K<sub>2</sub>ThTe<sub>3</sub> (C2/m) (temperature: 300) was studied in Boltzmann equation in the hybrid HSE06, where its average lattice thermal conductivity at 300 K from the Boltzmann transport equation (HSE06) equals 0.87 W/mK, its lattice thermal conductivity along the least conductive direction at 300 K (BTE, HSE06) equals 0.58 W/mK, its ratio of κ<sub>L</sub> along the most conductive direction to that along the least conductive at 300 K (Boltzmann transport, HSE06) equals 1.95, its average phonon broadening relative to mode frequency at 300 K from the BTE with the HSE06 hybrid functional equals 3.19 % and its proportion of lattice thermal conductivity due to interband phonon tunnelling at 300 K (Boltzmann transport, HSE06) equals 11.51 %. Within Boltzmann equation in the hybrid HSE06, wolframite-type ScNbO<sub>4</sub> (temperature: 300) is found to have an average lattice thermal conductivity at 300 K from the Boltzmann transport equation (HSE06) of 8.51 W/mK, a lattice thermal conductivity along the least conductive direction at 300 K (BTE, HSE06) of 5.90 W/mK, a ratio of κ<sub>L</sub> along the most conductive direction to that along the least conductive at 300 K (Boltzmann transport, HSE06) of 1.84, an average phonon broadening relative to mode frequency at 300 K from the BTE with the HSE06 hybrid functional of 1.84 % and a proportion of lattice thermal conductivity due to interband phonon tunnelling at 300 K (Boltzmann transport, HSE06) of 5.97 %.